DFT results

Compound  Case  Theory  Remark  Result
antipolar Pbca polymorph of Hf0.5Zr0.5O2 co-substituted with aluminum (3.12% of metal sites) and yttrium (3.12% of metal sites) and compensated by oxygen vacancies (1.56% of oxygen sites)  stress-free, Hf15Zr15AlYO63 SQS supercell, one configuration  DFT-LDA  not checked against measurements  short lattice constant of the pseudocubic cell 4.971 Å; bpc (apc ≤ bpc ≤ cpc) 5.023 Å; largest of the three pseudocubic cell lengths 5.185 Å
gaseous AlEt  name: ethylaluminium  r2SCAN-D4//ωB97X-D3(BJ)  this method's mean absolute error is over its lab check's limit  vertical ionisation energy (VIE) 7.35 eV
transformation of Zr(OH)3(OHf(OH)3) into Hf(OH)3(OOH) and Zr(OH)4 by reaction with H2O2 under aqueous conditions  1 mol dm⁻³ in pure water, undissociated forms, no explicit solvent  r2SCAN-D4/SMD//B3LYP-D4  checked against only a few measurements  free energy of reaction ΔGr (T = 25 °C) -1.1 kJ/mol
pristine GaAs (110) facet  C atom (in C2H5Zn; bonded to 3 H and C) of reacted ZnEt2 (split into C2H5Zn (on As) and C2H5 (on Ga)), surface coverage 0.74 nm⁻²  PBEsol ΔSCF on r2SCAN+rVV10 geometries  not checked against measurements; other products may be lower  core-level C 1s binding-energy shift (relative to C bonded to 3 H and C in gaseous ZnEt2) -1.10 eV
InGaZnO4 in a low-density amorphous state at 5.53 g/cm³  Ga atom (bonded to 4 O; 3.60 Å from the defect) at an O vacancy holding one H (charge +1; as H on metal; the missing O was bonded to 1 In, 1 Ga and 2 Zn; nearest metals Ga at 1.9 Å, Zn at 2.0 Å, In at 2.3 Å, Zn at 2.6 Å and Ga at 3.5 Å)  HSE06 on r2SCAN geometries  such values missed their lab check; a learned potential made the glass  gallium-71 quadrupolar coupling C_Q 15.5 MHz
H dissociation step AlH(N(CH3)2)(ad) → Al(N(CH3)2)(ad) + H(ad) on the Al/Co-terminated CoAl(110) slab  -  RPBE//rev-vdW-DF2  -  energy barrier for the surface reaction from the adsorbed initial state 0.03 eV
rock-salt GaN doped with 16.7 at.% In (cation basis)  stress-free, Ga40In8N48 SQS supercell, one configuration  r2SCAN meta-GGA  the same calculation in HSE06 missed its lab check  calculated electronic band gap (counting any defect levels) 1.29 eV
non-crystalline Al2O3 with 7.2 surface OH groups per square nanometer  reaction O-H* + MoCl5 → O-MoCl4* + HCl at a full inhibitor layer of ethanol (bound by EtOH + OH* → C2H5O* + H2O; 5.4 per nm²), supercell area of 1.11 nm²  r2SCAN+rVV10  not checked against measurements; one patch of a glass that a learned potential made; the slab has a lower form  reaction energy to the fully separated products, referenced to the separated reactants -0.26 eV
α-quartz SiO2(0001) with 9.7 F per nm²  etch step (*O)2SiF2 + H2O(g) → (*O)SiF2(OH) + *OH (H2O breaking the Si-O back bond), 1.44 nm² cell  transition-state theory on r2SCAN+rVV10  this method missed its lab check on barriers; a higher saddle may lie on the way  log₁₀ of the barrier-crossing rate (s⁻¹ per free site) from the gas phase at 25 °C and 1 Torr -10.6; log₁₀ of the barrier-crossing rate (s⁻¹ per free site) from the gas phase at 250 °C and 1 Torr -5.3; log₁₀ of the barrier-crossing rate (s⁻¹ per free site) from the gas phase at 600 °C and 1 Torr -2.3; log10 of the rate constant in s⁻¹ for passage from the adsorbed state through the TS at 25 °C -6.1; log10 of the rate constant in s⁻¹ for passage from the adsorbed state through the TS at 250 °C 1.3; log10 of the rate constant in s⁻¹ for passage from the adsorbed state through the TS at 600 °C 5.2
H interstitial close to the Si(110)/SiO2 interface  d = 1.5 Å into Si from interface 1, 2-fold Si coordination for q = +1, 1-fold for q = -1  HSE06 hybrid DFT  one site in one model; one charge is only metastable; this method missed its lab check; includes rebonding  charge transition level above the Si VBM for 0 → +1, at the fixed geometry of the initial charge state 0.42 eV; ionic relaxation energy in charge state +1 after a vertical transition from charge state 0 0.88 eV; ΔQ = (Σ mi ΔR_i²)^½ between charge states +1 and 0 3.4 amu^½ Å
β-trisilicon tetranitride  arsenic-on-nitrogen substitution, N site with Si coordination number 3 and average bond distance 1.74 Å, supercell moment 1 μB for charge -1, 0 μB for charge -2, metastable atomic arrangement for charge -1  HISS  one charge is never the lowest (negative U); such values missed their lab check  emission bandwidth at 0 K for electron capture by a center of charge -1 0.59 eV; emission FWHM at 0 K for hole capture in charge state -2 0.52 eV
gaseous Nb(vinyl)Cl4  name: tetrachloro(vinyl)niobium  ωB97M-V without VV10//ωB97X-D3(BJ)  not checked against measurements  rotationally averaged electronic polarisability in the static limit 19.5 Å³